First-principles data

formula, symmetry, system, functional, remark, result
Zn5S4Te, I-4, "(100) surface, 17.4 Å film", HISS, -, calculated band gap 3.00 eV
Al2Si2O7, C2/m, "(010) surface, 12.2 Å film", HSE06 hybrid DFT, -, ionization energy 8.62 eV
Ba2 Cu4 Zn5, "C2/m, No. 12", "Pt(Cu) center (next to 2 Cu and 4 Zn), 25% Pt doping", M11-L, -, density of states within about 0.4 eV of the Fermi level 0.390 states/eV per atom
Co2 Ge1(001) surface, "P4/nmm, No. 129", film thickness 5.8 Å, SevenNet-l3i5 (machine-learned potential), -, surface energy 1.22 J/m2
Rh5Cu, C2/m, -, PET-OMAD-S (machine-learned potential), -, volume 13.2 Å³/atom
Ca1 Ge2 La1 Pd4, "P6̄m2, No. 187", "Al(Ge) center, 1-in-8 replacement", HISS, -, density of states within about 0.4 eV of the Fermi level 0.434 states/eV per atom
Al3 Ga1 Ge2 O10, "Pnn2, No. 34", -, DFT (PBEsol), -, volume 11.6 Å³/atom
Li1 O6 Sc2 Ta1, "R3, No. 146", "neutral v(Sc) center (site 2 of 2), 70-atom supercell", optB86b-vdW, -, net spin moment of the cell 3 μB; largest spin moment on one atom 0.597 μB
C1 Rh1 Ta2, "R3̄m, No. 166", "neutral v(C) center, vs. pure elements, 28 atoms/cell", MS-B86bl, doubtful: it includes the strain energy of another functional's geometry, defect formation energy 2.32 eV
CrIrPt2, P4/mmm, "neutral C interstitial, 32-atom cell, from the pure elements", r2SCAN meta-GGA, doubtful: it includes the strain energy of another functional's geometry, defect formation energy 2.17 eV
Ti4Al3, Cmmm, "Si substituting for Al, 1 in 12", vdW-DF-C09, doubtful: it includes the strain energy of another functional's geometry, substitution energy -0.73 eV
Au2 Ba1 Ca1 Mg1, "I4̄m2, No. 119", "Zn(Mg) center, 1-in-5 replacement", PET-OMAD-S (machine-learned potential), -, substitution energy 0.18 eV